DFT results

orthorhombic Fe5Co6In intermetallic (Immm, #71); HISS; magnetic moment 2.10 μB per atom